1. Y2Po3 (R-3m): r2SCAN meta-GGA density 6.99 g/cm³, energy above competing phases 63 meV/atom, cohesive energy 4.26 eV/atom
2. SbTe2 (C2/m): r2SCAN+D4 density 5.81 g/cm³